CaTiCl$_5$ (C2/c) | vdW-DF2 | net spin moment 0.1 μ_B/atom
FeGa$_4$Al (I4/mcm) | DFT (r2SCAN) | net spin moment 0.3 μ_B/atom
Ti$_2$NbVO$_8$ (P2/m) | AM05 | net spin moment 0.2 μ_B/atom
CaCuFeGe$_2$ (I$\bar{4}$m2) | DFT-PBEsol (remark: not the ground state) | net spin moment 0.4 μ_B/atom
MnAl$_2$TiO$_6$ (R3), (0001) biaxial strain, ε = -1% | DFT-PBEsol (remark: not the ground state) | net spin moment 0.5 μ_B/atom
Sr3RuFe2O9 (P4/mmm) | rMS-RPBEl | net spin moment 0.7 μ_B/atom
Hf4Mn (Ibam) | rMS-RPBEl | net spin moment 0.2 μ_B/atom
UPt2 (Cmcm) | DFT (r2SCAN) | net spin moment 0.6 μ_B/atom
manganese carbodiimide (P$\bar{6}$m2), cell parameters taken from FeCN$_2$ | DFT (r2SCAN) | net spin moment 0.0 μ_B/atom
Mn2InAl (P4/mmm) | HSE03 (remark: doubtful: the cells may differ in a second way, such as a distortion that only some of them made, so their differences needn't come from the stated change) | net spin moment 1.7 μ_B/atom
NiAg$_2$Mn$_2$O$_6$ (R$\bar{3}$) | PBEsol+SOC (remark: not the ground state) | net spin moment 0.7 μ_B/atom
ScIrFeB$_2$ (I$\bar{4}$m2) | MVS | net spin moment 0.5 μ_B/atom